crystal  symmetry  system  theory  zero phonon line (electron capture at charge 0) [eV]  relaxation energy (electron capture at charge 0) [eV]  mean phonon energy (electron capture at charge 0) [meV]  classical barrier to nonradiative capture (electron capture at charge 0) [eV]  emission peak if radiative (electron capture at charge 0) [eV]  emission width at 300 K (electron capture at charge 0) [eV]
SbPS4  P-1, #2  As(S) center, Wyckoff site 2i, x = 0.2, y = 0.87, z = 0.75  r2SCAN+rVV10 with HSE06 band edges  1.71  0.72  25  0.34  0.99  0.47